PBEsol on HSE06 geometries predicts that the model's 3 N atoms bonded to three Ga and one H in the GaN in a stack of (0001) GaN capped with HfO2 (remark: atoms' shifts narrowly missed their lab check; one small model of the interface) has a mean initial-state ΔBE(N 1s) relative to the GaN interior average of 0.11 eV, a lowest initial-state N 1s BE shift with respect to the average line position in the GaN interior of -0.20 eV and a max. initial-state N 1s CLS (vs. GaN-interior average) of 0.31 eV.
PBEsol on r²SCAN geometries predicts that the model's 28 N atoms bonded to five Ti in the electrode in a stack of monoclinic HfO2(010) sandwiched between TiN(001) electrodes with an excess of 7.5 O atoms/nm² (remark: atoms' shifts narrowly missed their lab check; one small model of the interface) has a mean initial-state N 1s binding energy shift relative to the electrode-interior average of -0.71 eV, a minimum initial-state contribution to the N 1s binding-energy shift, measured from the mean line inside the electrode of -1.03 eV and a highest nitrogen 1s core-level binding-energy shift (initial state) from the average over the interior of the electrode of -0.32 eV.
PBEsol on HSE06 geometries predicts that the model's 5 N atoms bonded to three Ga and one Si in the GaN in a stack of Al2SiO5 on GaN(0001) (remark: atoms' shifts narrowly missed their lab check; one small model of the interface) has a mean initial-state ΔBE(N 1s) relative to the GaN interior average of 0.00 eV, a lowest initial-state N 1s BE shift with respect to the average line position in the GaN interior of -0.29 eV and a max. initial-state N 1s CLS (vs. GaN-interior average) of 0.49 eV.
PBEsol on HSE06 geometries gives the model's 9 N atoms bonded to two Si and one Ga in the amorphous Si3N4 in a stack of Si3N4/GaN stack with interfaces on the polar GaN faces (remark: atoms' shifts narrowly missed their lab check; one small model of the interface; includes this model's interface dipole) a mean initial-state ΔBE(N 1s) relative to the GaN interior average of -0.94 eV, a lowest initial-state N 1s BE shift with respect to the average line position in the GaN interior of -1.18 eV and a max. initial-state N 1s CLS (vs. GaN-interior average) of -0.57 eV.
PBEsol on HSE06 geometries predicts that the model's 73 N atoms bonded to three Si in the amorphous Si3N4 in a stack of SiO2/Si3N4 interface (remark: atoms' shifts narrowly missed their lab check; one small model of the interface) has an average initial-state N 1s core-level shift relative to the mean binding energy inside the amorphous Si3N4 of -0.02 eV, a lowest initial-state N 1s BE shift with respect to the average line position inside the a-Si3N4 of -1.00 eV and a highest initial-state contribution to the nitrogen 1s binding-energy shift relative to the mean line inside the a-Si3N4 of 0.64 eV.
PBEsol on HSE06 geometries predicts that the model's 56 N atoms bonded to three Si in the amorphous Si3N4 in a stack of Si3N4/Si(001) (remark: atoms' shifts narrowly missed their lab check; one small model of the interface) has an average initial-state N 1s core-level shift relative to the mean binding energy inside the amorphous Si3N4 of 0.02 eV, a lowest initial-state N 1s BE shift with respect to the average line position inside the a-Si3N4 of -0.89 eV and a highest initial-state contribution to the nitrogen 1s binding-energy shift relative to the mean line inside the a-Si3N4 of 0.95 eV.
PBEsol on r²SCAN geometries predicts that the model's 39 N atoms bonded to six Ti in the electrode in a stack of HfO2/SiO2 (both amorphous) between (001)-oriented TiN electrodes with O added at an areal density of 1.7 nm⁻² (remark: atoms' shifts narrowly missed their lab check; one small model of the interface) has a mean initial-state N 1s binding energy shift relative to the electrode-interior average of 0.04 eV, a minimum initial-state contribution to the N 1s binding-energy shift, measured from the mean line inside the electrode of -0.16 eV and a highest nitrogen 1s core-level binding-energy shift (initial state) from the average over the interior of the electrode of 0.18 eV.